Simulation summary

Compound, Symmetry, Case, Functional, Remark, Result
monoclinic hafnia, P2_1/c, "pair made of the O vacancy and a Si dopant on a Hf site (VO–SiHf), 3-fold Hf-coordinated O site, mean distance 2.08 Å, total magnetic moment 0 μB for q = -2 and 1 μB for q = -3, metastable configuration for q = -3", r2SCAN + one-dimensional multiphonon theory with HSE06 coupling, "a lower electronic state was found; it has rearranged away from the named sites; one charge is never the lowest (negative U); such values missed their lab check badly, and real capture can be far faster", "electron capture cross-section σn at 300 K via direct multiphonon emission, defect charge q = -2 before capture 4.1e-22 cm²"
α-quartz silica, P3_221, "pair made of a S dopant on an O site and a C dopant on a Si site (SO–CSi), minimum-energy configuration at every charge state", r2SCAN, not checked against measurements, "lowest principal value of the force dipole tensor at defect charge q = 0 (positive when it dilates the crystal) -6.2 eV; intermediate eigenvalue of the elastic dipole tensor in charge state 0 (positive for lattice expansion) -2.1 eV; highest principal component of the elastic dipole tensor, P_max (charge state 0, positive for expansion of the host) 4.1 eV"